Calculated properties

crystal & symmetry & system & functional & result \\
\hline
hexagonal Ti2TaCrC2 & P63/mmc, hexagonal & - & DFT (PBEsol) & average DOS within approximately ±0.4 eV of the Fermi level 0.531 states/eV per atom; spin polarization near the Fermi level 3.27 %; max. atomic spin moment ms 2.190 Bohr magnetons \\
tetragonal Ni4GaGeAl2 & P4/mmm, tetragonal & 1:1 superlattice & DFT (r2SCAN) & average DOS within approximately ±0.4 eV of the Fermi level 0.374 states/eV per atom \\
Bi2Zn & I4/mmm & - & DFT (LDA) & average DOS within approximately ±0.4 eV of the Fermi level 0.480 states/eV per atom \\
orthorhombic TaNbW2Mo2 & Aem2, orthorhombic & 2:2 superlattice & r2SCAN+rVV10 & average DOS within approximately ±0.4 eV of the Fermi level 0.477 states/eV per atom \\